formula, space group, system, functional, remark, result
ZnO (zinc oxide), -, "nearest-neighbor V_{Zn}–Li_{Zn} pair, ground-state configuration in each charge state", DD-r2SCAN, not checked against measurements, "defect relaxation volume in charge state -2 at EF = E_VBM -0.6 Å3; relaxation volume ΔV_rel of the -2 charge state, Fermi energy at the conduction band edge -5.5 Å3; dΔE_f/dε for (001) in-plane biaxial strain (positive in tension), q = -2, εF = 0 at the VBM 6 meV/%; strain sensitivity of the defect formation energy under [100] uniaxial tensile stress, signed minimum over orientations (q = -2, Fermi level at VBM) -1 meV/%; upper limit over orientations of the formation energy vs. tensile strain slope, uniaxial stress along [100], charge -2, Fermi energy at the valence band edge 7 meV/%"
cubic Y2O3, Ia-3, "interstitial O next to interstitial O, in its lowest form at each charge", HSE06, not checked against measurements, "defect relaxation volume in charge state +1 at EF = E_VBM 17.5 Å3; relaxation volume ΔV_rel of the +1 charge state, Fermi energy at the conduction band edge 22.1 Å3"
monoclinic zirconia, -, "K_{i} defect, in the lowest-energy configuration along its migration path", PBEsol, a rival form or path lies close; not checked against measurements, "defect relaxation volume in charge state +1 at EF = E_VBM 15.4 Å3; relaxation volume ΔV_rel of the +1 charge state, Fermi energy at the conduction band edge 16.3 Å3"
β-gallium oxide, No. 12, "nearest-neighbor N_{O}–Li_{Ga} pair, ground-state configuration in each charge state", HSE06, not checked against measurements, "defect relaxation volume in charge state +3 at EF = E_VBM 8.7 Å3; relaxation volume ΔV_rel of the +3 charge state, Fermi energy at the conduction band edge 31.0 Å3; dΔE_f/dε for (001) in-plane biaxial strain (positive in tension), q = +3, εF = 0 at the VBM -179 meV/%; first derivative of the defect formation energy with respect to tensile strain, [100] uniaxial stress, q = +3, Fermi level pinned at the top of the valence band -55 meV/%"
Cu (copper), -, "nearest-neighbor V_{Cu}–Cr_{Cu} pair, in the lowest-energy configuration along its migration path", PBEsol, a rival form or path lies close; this method missed its lab check, relaxation volume -1.2 Å3
corundum (alumina), -, "Ni_{Al} defect, ground-state configuration in each charge state", HSE06, not checked against measurements, "defect relaxation volume in charge state -1 at EF = E_VBM 4.7 Å3; relaxation volume ΔV_rel of the -1 charge state, Fermi energy at the conduction band edge -3.5 Å3"
theta-CuAl2, I4/mcm, Al on Cu's site, PBEsol, not checked against measurements, "relaxation volume 7.8 Å3; slope of the defect formation energy versus biaxial strain in the (001) plane (tensile positive) -60 meV/%; slope of defect formation energy vs. axial tensile strain, uniaxial stress in the [100] direction -20 meV/%"
rock-salt TiC, Fm-3m, Ag on Ti's site, RPBE, not checked against measurements, "relaxation volume 3.8 Å3; slope of the defect formation energy versus biaxial strain in the (001) plane (tensile positive) -85 meV/%; slope of defect formation energy vs. axial tensile strain, uniaxial stress in the [100] direction -34 meV/%"
diamond cubic Si, Fd-3m, "N on Si's site next to Sn on Si's site, in its lowest form at each charge", r2SCAN, -, "V_rel (q = 0) -11.7 Å3; rate of change of formation energy with (001) in-plane biaxial tensile strain at charge 0 89 meV/%; strain derivative of the defect formation energy for uniaxial stress along [110] (tensile strain positive), charge state 0, minimum over defect orientations 2 meV/%; strain sensitivity of the defect formation energy under [110] uniaxial tensile stress, signed maximum over orientations (q = 0) 81 meV/%"
zinc-blende ZnS, F-43m, "Cu on Zn's site, in its lowest form at each charge", HSE06, not checked against measurements, "V_rel (q = 0) -2.6 Å3; min. slope of formation energy vs. (001) biaxial tensile strain across orientational variants of the defect, charge 0 -35 meV/%; upper bound over defect orientations of the formation energy change per unit tensile biaxial strain in the (001) plane, defect charge 0 32 meV/%; strain derivative of the defect formation energy for uniaxial stress along [110] (tensile strain positive), charge state 0, minimum over defect orientations -18 meV/%; strain sensitivity of the defect formation energy under [110] uniaxial tensile stress, signed maximum over orientations (q = 0) 16 meV/%"
monoclinic hafnium oxide, No. 14, "nearest-neighbor O_{i}–Ti_{Hf} pair, ground-state configuration in each charge state", DD-r2SCAN, not checked against measurements, "V_rel (q = 0) -3.9 Å3; rate of change of formation energy with (001) in-plane biaxial tensile strain at charge 0 97 meV/%; strain derivative of the defect formation energy under uniaxial tension along [100], charge state 0 66 meV/%"
sinoite (disilicon dinitride oxide), -, "In_{i} defect, in the lowest-energy configuration along its migration path", HSE06, not checked against measurements, "defect relaxation volume in charge state +1 at EF = E_VBM 11.9 Å3; relaxation volume ΔV_rel of the +1 charge state, Fermi energy at the conduction band edge 21.2 Å3"
WC-type tantalum nitride, -, "nearest-neighbor V_{Ta}–Ga_{Ta} pair, in the lowest-energy configuration along its migration path", RPBE, a rival form or path lies close; not checked against measurements, relaxation volume -2.8 Å3
3C-SiC, F-43m, "interstitial B, in the lowest form on its migration path", HSE06, not checked against measurements, "defect relaxation volume in charge state +3 at EF = E_VBM 1.3 Å3; relaxation volume ΔV_rel of the +3 charge state, Fermi energy at the conduction band edge 0.1 Å3"
Ru (ruthenium), No. 225, Ir substituting for Ru at an intrinsic stacking fault (ISF) on (111), r2SCAN (VASP), -, relaxation volume at a bulk-like site far from the fault plane 0.6 Å3
α-quartz silica, -, "nearest-neighbor O_{i}–H_{i} pair, ground-state configuration in each charge state", HSE06, not checked against measurements, V_rel (q = 0) 21.5 Å3
MgO (magnesium oxide), -, "Ag_{i} defect, in the lowest-energy configuration along its migration path", HSE06, a rival form or path lies close; not checked against measurements, "defect relaxation volume in charge state +1 at EF = E_VBM 32.0 Å3; relaxation volume ΔV_rel of the +1 charge state, Fermi energy at the conduction band edge 42.3 Å3"
bixbyite indium oxide, -, "nearest-neighbor V_{In}–Y_{In} pair, in the lowest-energy configuration along its migration path", r2SCAN, a rival form or path lies close; not checked against measurements, "defect relaxation volume in charge state -3 at EF = E_VBM 13.1 Å3; relaxation volume ΔV_rel of the -3 charge state, Fermi energy at the conduction band edge -3.1 Å3"
fluorite-type cobalt disilicide, -, "nearest-neighbor V_{Co}–Ti_{Co} pair, in the lowest-energy configuration along its migration path", RPBE, not checked against measurements, relaxation volume 4.0 Å3
InGaZnO4 (IGZO), No. 10, "nearest-neighbor V_{O}–V_{In} pair, cations ordered, energetically most favourable configuration at each charge", DD-r2SCAN, not checked against measurements, V_rel (q = 0) 3.8 Å3
L12 scandium trialuminide, No. 221, Cd_{Sc} defect, PBEsol, not checked against measurements, "relaxation volume 6.3 Å3; slope of the defect formation energy versus biaxial strain in the (001) plane (tensile positive) -57 meV/%; slope of defect formation energy vs. axial tensile strain, uniaxial stress in the [100] direction -23 meV/%"
InP, F-43m, "N on P's site at the intrinsic stacking fault on (111), charge 0", r2SCAN (VASP), -, relaxation volume at a bulk-like site far from the fault plane -25.1 Å3
Ge (germanium), -, "Ti_{i} defect, in the lowest-energy configuration along its migration path", HSE06, the same calculation in r2SCAN missed its lab check, "defect relaxation volume in charge state +1 at EF = E_VBM 13.0 Å3; relaxation volume ΔV_rel of the +1 charge state, Fermi energy at the conduction band edge 21.2 Å3"
alpha-titanium, -, "N_{i} defect, in the lowest-energy configuration along its migration path", r2SCAN, the same calculation in PBEsol missed its lab check, relaxation volume 4.5 Å3
V2N (divanadium nitride), No. 162, "hydrogen diffusing interstitially, highest saddle point along the three-dimensional migration path, H adjacent to 4 V and 3 N", r2SCAN, "rough, from a coarse k-mesh", relaxation volume 2.4 Å3
C54-titanium disilicide, -, Al_{Si} defect, RPBE, not checked against measurements, "relaxation volume 3.7 Å3; slope of the defect formation energy versus biaxial strain in the (001) plane (tensile positive) -39 meV/%; slope of defect formation energy vs. axial tensile strain, uniaxial stress in the [100] direction -21 meV/%"
CsCl-type nickel monoaluminide, -, In_{Ni} defect, r2SCAN, not checked against measurements, "relaxation volume 13.7 Å3; slope of the defect formation energy versus biaxial strain in the (001) plane (tensile positive) -109 meV/%; slope of defect formation energy vs. axial tensile strain, uniaxial stress in the [100] direction -33 meV/%"
fcc Ir, Fm-3m, "interstitial B, in the lowest form on its migration path", PBEsol, this method missed its lab check, relaxation volume 8.6 Å3
Al (aluminum), -, "nearest-neighbor V_{Al}–Ag_{Al} pair, in the lowest-energy configuration along its migration path", PBEsol, this method missed its lab check, relaxation volume -5.0 Å3
RuAl (ruthenium aluminide), No. 221, Mn_{Ru} defect, r2SCAN, -, "relaxation volume in a 216-site supercell 1.6 Å3; d_min(defect–Al) 2.67 Å; Bader charge of the Mn defect atom 0.13 e; local magnetic moment of the Mn defect atom, positive when parallel to the cell's total moment 3.40 μB"
B20 CoSi, P213, B on Si's site, r2SCAN, not checked against measurements, "relaxation volume -3.3 Å3; site-projected magnetic moment at the solute, μ_solute 0.0 μB; defect-induced magnetic moment change ΔM 1.8 μB; slope of the defect formation energy versus biaxial strain in the (001) plane (tensile positive) 64 meV/%; slope of defect formation energy vs. axial tensile strain, uniaxial stress in the [100] direction 23 meV/%"
AlN (aluminum nitride), -, "nearest-neighbor O_{N}–Hf_{Al} pair, ground-state configuration in each charge state", r2SCAN, not checked against measurements, "V_rel (q = 0) 12.0 Å3; rate of change of formation energy with (001) in-plane biaxial tensile strain at charge 0 -213 meV/%; strain derivative of the defect formation energy for uniaxial stress along [100] (tensile strain positive), charge state 0, minimum over defect orientations -77 meV/%; strain sensitivity of the defect formation energy under [100] uniaxial tensile stress, signed maximum over orientations (q = 0) -75 meV/%"